Calculated properties

Crystal; Symmetry; Case; Theory; Remark; Result
ordered ZnS0.25Se0.75; No. 8; -; LC-ωPBE; -; theoretical band gap 7.27 eV
Pb3SnS2Se2; No. 123; -; DFT-PBEsol; -; "elastic constant C44 16.53 GPa; Poisson's ratio (Hill average) 0.276; longitudinal speed of sound in a polycrystal 3.590 km/s; transverse speed of sound in a polycrystal 1.996 km/s; elastic Debye temperature 221.8 K"
Sc4CNO2; No. 139; -; hybrid DFT (HSE06); -; density of states within about 0.4 eV of the Fermi level 0.158 states/eV per atom
Y8CN3; R-3m; La substituting for Y (next to 3 N), 1 in 32; hybrid DFT (HSE06); doubtful: it includes the strain energy of another functional's geometry; substitution energy 0.52 eV
wurtzite-stannite Cu2CdSiS4; -; Rh-for-Cu substitution (RhCu), substitution level 1/8; hybrid DFT (HSE06); doubtful: it includes the strain energy of another functional's geometry; substitution energy 1.24 eV
Y3ScO6 (yttrium scandium oxide); No. 148; In-for-Y substitution (InY), substitution level 1/12; CAM-B3LYP; -; "theoretical widest gap near the Fermi level 8.693 eV; theoretical gap between filled and empty levels 8.693 eV"
Ni3B (nickel boride); No. 82; -; DFT-PBEsol; -; bulk modulus 266 GPa
ScNbSi (scandium niobium silicide); No. 139; (100) facet, slab thickness = 7.7 Å; mBEEF; -; density of states within about 0.2 eV of the Fermi level 1.029 states/eV per atom
Fe2P2O7; No. 12; Si-for-P substitution (SiP), substitution level 1/6; vdW-DF-cx; -; "net spin moment of the cell 25 μB; largest spin moment on one atom 3.755 μB"
intermetallic ZrCu9Zn2; No. 12; neutral vacancy on the Cu sublattice (VCu) (site 2 of 3), 36-atom simulation cell; HISS; -; density of states within about 0.4 eV of the Fermi level 0.365 states/eV per atom
Sc5SiSe4(100) surface; No. 87; slab thickness = 17.1 Å; DFT (r2SCAN); -; "mean distance to the nearest neighbour 2.635 Å; distance between the film's outermost nuclei 16.73 Å; shortest distance between two atoms 2.546 Å"
Sr5Si4; C2/m; (010) surface, 4.8 Å film; DFT (r2SCAN); -; work function 2.41 eV
PtGaSi (platinum gallium silicide); No. 129; neutral Si-on-Ga antisite defect (SiGa), 24-atom simulation cell; MS0; -; density of states within about 0.4 eV of the Fermi level 0.277 states/eV per atom
ScMnFeB2 (scandium manganese iron boride); No. 119; -; AM05; -; "density of states within about 0.4 eV of the Fermi level 0.672 states/eV per atom; spin polarisation near the Fermi level 22.85 %; largest spin moment on one atom 1.352 μB"
intermetallic FeIr2(11-20) surface; No. 164; slab thickness = 4.0 Å; PBEsol+DMFT; -; "largest lasting moment of a d shell in the paramagnet 2.467 μB; largest instantaneous moment of a d shell 2.769 μB"
MgZn2S2Te; Imm2; -; PET-OMat-S (machine-learned potential); -; "shear modulus (Hill average) 22.14 GPa; Young's modulus (Hill average) 58.35 GPa; Poisson's ratio (Hill average) 0.318; longitudinal speed of sound in a polycrystal 4.573 km/s; transverse speed of sound in a polycrystal 2.365 km/s; elastic Debye temperature 272.4 K"
Mn4Fe2GeSi; P-4m2; neutral Si-on-Mn antisite (site 3 of 3), 32-atom cell, from the pure elements; optPBE-vdW; doubtful: it includes the strain energy of another functional's geometry; formation energy 2.48 eV
Nb6C5N; P-31m; neutral N-on-C antisite (site 3 of 3), 36-atom cell; optB88-vdW; -; density of states within about 0.4 eV of the Fermi level 0.428 states/eV per atom
Ti3In2; R-3m; (10-11) surface, 7.8 Å film; DFT (r2SCAN); -; net magnetic moment 0.64 μB per atom
BaAl2S4 (barium aluminum sulfide); -; thin (100)-oriented layer, thickness t ≈ 8 Å (ordered-cell indices), Se substitution at the outermost S sites; TASK; -; ionization potential 6.57 eV
intermetallic NiAg8(110) surface; No. 139; slab thickness = 6.0 Å; EAM (force field); -; surface energy 0.95 J/m²
Ta5WTiC7 (tantalum tungsten titanium carbide); No. 160; -; DFT-PBEsol; -; bulk modulus 337 GPa
SrCF(010) surface; No. 12; slab thickness = 6.1 Å; DFT (LDA); -; electron affinity 1.01 eV
PdSe (palladium selenide); No. 131; -; rSCAN; -; density of states within about 0.4 eV of the Fermi level 0.449 states/eV per atom